First-principles data

At the r2SCAN+rVV10 level, monoclinic niobium pentoxide (100) on an orthorhombic lanthanum borate (011) substrate shows a work of separation of 1.00 J/m^2, a minimum interfacial distance of 2.11 angstrom and an interfacial dipole energy of 1.49 eV. According to r2SCAN+rVV10, NaCl-type PaAs (100) on a tetragonal titanium diantimonide (110) substrate has a work of separation of 1.42 J/m^2, a minimum interfacial distance of 2.85 angstrom and a contact potential difference Φ(PaAs) − Φ(TiSb2) of -1.48 eV. At the r2SCAN with hybrid band edges level, the amorphous Y0.8Zr0.2O1.6/silicon interface (remark: a learned potential made the glass; this method failed its lab check) shows a conduction-edge offset (Y0.8Zr0.2O1.6 relative to Si) of 1.577 eV and a valence-edge offset (hole barrier) of 2.912 eV. At the r2SCAN level, H as an interstitial at the interface of Y3Si5(0001) on Si(111) (1.3×10¹⁴ per cm²) (remark: an idealized interface; this method failed its lab check) shows a ΔE_seg (bulk Si → interface) of -2.49 eV, a bulk-to-interface segregation energy ΔE_seg (Y3Si5 bulk reference) of -0.61 eV, a relative solute energy in bulk Y3Si5 (solute in bulk Si taken as zero) of -1.89 eV and a ΔΦ_Bn (doped − undoped) of -0.01 eV. According to r2SCAN with HSE06 band edges, a scandium phosphide/germanium (111) stack (remark: this method failed its lab check) has a Schottky barrier Φ_n of 0.16 eV and a Schottky barrier Φ_p of 0.49 eV. At the dielectric-dependent PBE0 level, the amorphous Dy0.8Si0.2O1.6/gallium nitride interface (remark: a learned potential made the glass; 4f levels left out) shows a calculated band gap of the dielectric of 6.121 eV. According to r2SCAN, a Nb3Pt/zinc oxide (10-10) stack has an interfacial energy γ of 0.87 J/m^2. At the r2SCAN+rVV10 level, Pnnm Bi2O2S(021) on P4/mmm K2PdCl4(100) shows a work of separation of 0.34 J/m^2, a minimum interfacial distance of 2.59 angstrom and an interfacial dipole energy of 1.03 eV. According to HSE06, Pd_Co substitutional defect at the interface between CoSi2(001) and Si0.5Ge0.5(001) (1.62×10¹⁴ per cm²) (remark: an idealized interface; the same calculation in r2SCAN failed its lab check) has a ΔΦ_Bn (doped − undoped) of -0.16 eV. According to r2SCAN, a MoW gate electrode on amorphous zirconia (remark: a learned potential made the glass) has a work function of the separated electrode of 4.083 eV and an unrelaxed work of separation of 2.900 J/m^2. At the r2SCAN+rVV10 with HSE06 band edges level, a tetragonal barium trisulfide (101)/wurtzite-stannite Cu2HgSiSe4 (010) junction shows a hole barrier from BaS3 into Cu2HgSiSe4 of 0.03 eV and an electron barrier from Cu2HgSiSe4 into BaS3 of 1.44 eV. At the r2SCAN+rVV10 with HSE06 band edges level, a hexagonal sodium peroxide (0001)/orthorhombic strontium carbonate (001) junction shows a hole barrier from NaO into SrCO3 of 1.98 eV and an electron barrier from SrCO3 into NaO of -0.44 eV. At the r2SCAN+rVV10 level, orthorhombic IrGe (001) on an orthorhombic Ge2ON2 (110) substrate shows a minimum interfacial distance of 1.80 angstrom and an interfacial dipole energy of -0.51 eV. According to r2SCAN+rVV10 with HSE06 band edges, a cubic beryllium selenide (110)/cubic cadmium telluride (110) junction has a hole barrier from BeSe into CdTe of -0.78 eV and an electron barrier from CdTe into BeSe of 1.27 eV. At the r2SCAN+rVV10 level, hafnium oxide (010) [Pbca] on an orthorhombic perovskite yttrium scandate (110) substrate shows a work of separation of 2.86 J/m^2, a minimum interfacial distance of 1.97 angstrom and an interfacial dipole energy of 0.89 eV. According to r2SCAN, a rhodium dioxide/zinc oxide (10-10) stack has an interfacial energy γ of 0.94 J/m^2.